DFT results

HSE06 ΔSCF on r²SCAN geometries predicts that the N_C–O_C center in cubic diamond (carbon) (charge -1, atom: O with 2 C at 1.37 Å, part of the defect) (remark: such values missed their lab check) has an O 1s core-level shift with respect to the oxygen interstitial in the 0 charge state of -1.34 eV.
r²SCAN ΔSCF on r²SCAN+rVV10 geometries gives an O atom (in C4H12NOSi; bonded to H and Si; accepting an H bond from O, donating an H bond to O) of the adsorbed product of the step O-SiH2(NEt2)* + N2O → O-SiH(NEt2)(OH)* + N2 (earlier: SiH2(NEt2)2 binds at O-H and loses NEt2 as HNEt2) on α-cristobalite SiO2(101) surface with 4.9 single silanol groups per nm² (surface coverage 0.61 nm⁻²) (remark: not checked against measurements; the product may have lower forms) an O 1s core-level shift (CLS) from the line of O bound to N in gas-phase N2O of -3.59 eV, an initial-state contribution to the O 1s core-level shift relative to O bonded to N in gas-phase N2O of -2.19 eV and an O 1s core-level shift minus its initial-state part, relative to O bonded to N in gas-phase N2O of -1.40 eV.
LAK ΔSCF on r²SCAN geometries predicts that an O atom (neighbours Ga at 1.90 Å (which has 4 O), Ga at 1.95 Å (4 O), Ga at 1.98 Å (4 O); 2.73 Å from the defect) at an O vacancy holding one H (charge -1; as H on metal; the missing O was bonded to 1 Ga and 3 Zn; nearest metals Zn at 2.0 Å, Ga at 2.2 Å, Zn at 2.5 Å, Zn at 2.5 Å and Zn at 2.7 Å) in underdense amorphous InGaZnO4 of density 5.53 g/cm³ (remark: not checked against measurements; a learned potential made the glass; it may ionize in a larger cell; metals trap two of the electrons, and in HSE06 such forms are almost never as stable as charge +1; without the cell's charged background, about 0.2 eV higher per unit of positive charge) has an O 1s core-level binding energy shift relative to the O average in the defect-free film of 0.63 eV.
r²SCAN ΔSCF on HSE06 geometries gives an O atom (bonded to 2 Si at 1.61 to 1.62 Å with an angle of 170°; 2.3 Å from the defect's centre; 2.1 Å into the amorphous SiO2 from the interface) at an O vacancy (charge 0; 0.2 Å into the amorphous SiO2 from the interface) in a stack of model structure 2 for the SiO2-on-Si(001) system (remark: atoms' shifts narrowly missed their lab check; one small model of the interface) an O 1s chemical shift from the average binding energy in the bulk-like region of the amorphous SiO2 in the absence of the defect of -0.47 eV.
LAK ΔSCF on r²SCAN geometries gives an O atom (bonded to 2 Hf at 1.99 to 2.00 Å and 1 Ti at 2.04 Å; 2.1 Å into the monoclinic HfO2(001) from the electrode's outer plane) in a stack of (001)-oriented monoclinic HfO2 between two (111)-oriented TiN electrodes (remark: atoms' shifts narrowly missed their lab check; one small model of the interface; the shift's zero is unsure by a few tenths of an eV) an oxygen 1s binding energy minus its average over the monoclinic HfO2(001) region 3 to 5.5 Å away from the metal of -0.54 eV.
PBEsol ΔSCF on HSE06 geometries gives an O atom (bonded to 1 Si at 1.61 Å and 2 Hf at 2.26 to 2.29 Å; 4.7 Å from the defect's centre; 0.2 Å into the monoclinic HfO2 from the interface) at an O vacancy with 2 La in place of 2 Hf beside it (charge 0; 0.9 Å into the monoclinic HfO2 from the interface) in a stack of monoclinic HfO2(001) film on an amorphous SiO2 substrate (remark: atoms' shifts narrowly missed their lab check; one small model of the interface; includes a wider rearrangement of the stack) an O 1s core-level shift relative to the mean binding energy inside the defect-free monoclinic HfO2 of 0.57 eV, an initial-state term of ΔEB(O 1s) relative to the mean EB inside defect-free monoclinic HfO2 of -0.09 eV and an O 1s ΔBE, final-state part (ref. mean line inside defect-free m-HfO2) of 0.66 eV.
r²SCAN ΔSCF on HSE06 geometries predicts that an O atom (bonded to 4 Al at 1.85 to 1.98 Å; 4.0 Å from the defect's centre; 1.1 Å into the amorphous Al2O3 from the interface) at an O vacancy (charge +2; 5.1 Å into the amorphous Al2O3 from the interface) in a stack of all-amorphous Al2O3-on-InGaZnO4 stack (remark: atoms' shifts narrowly missed their lab check; one small model of the interface; includes a wider rearrangement of the stack; the band offset between the layers probably has the wrong sign; not converged with the cell's size) has an O 1s chemical shift from the average binding energy in the bulk-like region of the amorphous InGaZnO4 in the absence of the defect of 2.33 eV.
r²SCAN ΔSCF gives the Si_C–O_i center in 4H-silicon carbide (4H polytype, charge +2, on the C site with 4 Si at 1.88 to 1.90 Å, atom: O with 3 Si at 1.71 to 1.73 Å, part of the defect) (remark: such values missed their lab check) an O 1s core-level binding energy shift relative to substitutional O on the C site in charge state +2 of -0.80 eV, an initial-state contribution to the O 1s core-level shift relative to substitutional O on the C site in charge state +2 of -1.61 eV and a final-state screening term in ΔEB(O 1s) relative to O_C(q = +2) of 0.81 eV.
LAK ΔSCF on r²SCAN geometries predicts that an O atom (bonded to 1 Ti at 1.80 Å and 2 Al at 1.88 to 1.96 Å; 1.9 Å into the amorphous Al2O3 from the electrode's outer plane) in a stack of amorphous Al2O3 between TiN(001) electrodes with 5.2 more O per nm² (remark: atoms' shifts narrowly missed their lab check; one small model of the interface; the stack has a lower, rebuilt form; the shift's zero is unsure by a few tenths of an eV) has an O 1s core-electron binding energy shift (ΔCEBE), zeroed at the mean for amorphous Al2O3 lying 3 to 5.5 Å from the metal of -0.83 eV.
HSE06 ΔSCF on r²SCAN geometries predicts that an O atom (neighbours Zn at 1.96 Å (which has 4 O), Zn at 1.98 Å (5 O), Zn at 2.11 Å (4 O), In at 2.14 Å (5 O); 2.5 Å from the defect) at interstitial H (charge -1; as H on metal; nearest metals Ga at 1.7 Å, In at 1.8 Å, Zn at 2.7 Å, In at 3.2 Å and In at 3.3 Å) in amorphous In-Ga-Zn oxide (In:Ga:Zn = 3:1:1) (remark: not checked against measurements; a learned potential made the glass; usually not the lowest form at this charge; without the cell's charged background, about 0.2 eV higher per unit of positive charge) has an O 1s core-level binding energy shift relative to the O average in the defect-free film of -0.67 eV.
PBEsol ΔSCF on HSE06 geometries predicts that an O atom (bonded to 2 Ga at 1.79 to 2.01 Å and 1 In at 2.14 Å; 3.7 Å from the defect's centre; 2.4 Å into the amorphous InGa3Zn2O8 from the interface) at an O vacancy (charge 0; 4.1 Å into the amorphous InGa3Zn2O8 from the interface) in a stack of all-amorphous HfO2-on-InGa3Zn2O8 stack (remark: atoms' shifts narrowly missed their lab check; one small model of the interface; includes a wider rearrangement of the stack) has an O 1s chemical shift from the average binding energy in the bulk-like region of the amorphous InGa3Zn2O8 in the absence of the defect of -0.82 eV, an O 1s binding energy shift due to initial-state effects, relative to the line averaged over the interior of the amorphous InGa3Zn2O8 before the defect is introduced of -0.65 eV and a total minus initial-state O 1s BE shift, both measured from the mean line inside the amorphous InGa3Zn2O8 with the defect absent of -0.17 eV.
r²SCAN ΔSCF gives As_Ge in argutite (germanium dioxide) (charge +1, atom: O with 1 As at 1.83 Å and 2 Ge at 1.91 to 1.97 Å, 1.8 Å from the defect) (remark: such values missed their lab check) an O 1s BE shift vs. pristine crystal of 0.73 eV, an initial-state component of the oxygen 1s XPS chemical shift, referenced to the defect-free host of 0.85 eV and a final-state contribution to the O 1s core-level shift relative to the perfect crystal of -0.12 eV.